First-principles data

Q: What does PBE give for SiGe (space group Cm) (+2.25% shear strain between [001] and [010])?
A: The theoretical direct band gap is 0.466 eV.

Q: What does LAK give for β-tritin tetranitride (remark: doubtful)?
A: The directionally averaged hole effective mass (harmonic mean) is 2.690 m₀.

Task: estimate the PBEsol result for GaAlSe₃ (space group R3̄c).
Answer: enthalpy of formation -0.52 eV/atom

Q: What does GFN1-xTB (tight binding) give for LiTi8O13 (space group R-3)?
A: The D(E) averaged from about 0.4 eV below to about 0.4 eV above EF is 0.998 states/eV per atom.